First-principles data

The Li(i)-v(Si) associate in diamond cubic Si (charge +1, spin 1, about C3v symmetry, nucleus: Si with 4 Si at 2.35 to 2.36 Å, 5.78 Å from the atom with the most spin, mean of 6 alike) was studied in PBEsol on HSE06 geometries (remark: the isotropic part lacks core polarization), where its ²⁹Si isotropic hf coupling (Axx + Ayy + Azz)/3 equals -3.17 MHz and its anisotropic ²⁹Si hyperfine constant b (A∥ = a + 2b) equals -1.12 MHz. Within PBEsol on HSE06 geometries, the Ge(Si)-B(Si) associate in β-Si3N4 in P63/m, No. 176 (charge 0, spin 1/2, about Cs symmetry, nucleus: Si with 4 N at 1.70 to 1.81 Å, 1.81 Å from the atom with the most spin) (remark: the isotropic part lacks core polarization) is found to have a ²⁹Si isotropic hf coupling (Axx + Ayy + Azz)/3 of 17.2 MHz and an anisotropic ²⁹Si hyperfine constant b (A∥ = a + 2b) of 0.29 MHz. The point defect Ir(i) in 4H-SiC (4H polytype, charge +2, spin 1/2, about Cs symmetry, nucleus: Si with 4 C at 1.87 to 1.88 Å, 3.76 Å from the atom with the most spin) was studied in hybrid DFT (HSE06) (remark: this charge is never the stable one; sensitive to the k-mesh; the isotropic part lacks core polarization), where its ²⁹Si isotropic hf coupling (Axx + Ayy + Azz)/3 equals -22.4 MHz and its anisotropic ²⁹Si hyperfine constant b (A∥ = a + 2b) equals -2.35 MHz.